amorphous SiO2 with 4.1 OH/nm², Mo(C6H6)2 adsorbed on a full inhibitor layer of acetic acid (bound by AcOH + OH* → C2H3O2* + H2O; 3.4 per nm²), less one molecule per cell,, 1.45 nm² surface unit cell, gas-phase pressure of 10 Pa / transition-state theory on r²SCAN+rVV10 (remark: not checked against measurements; a structure isn't fully relaxed; one patch of a glass that a learned potential made; the slab has a lower form; with estimated vibrations) / lg θeq for molecular adsorption at 250 °C, with no reactions considered: -7.8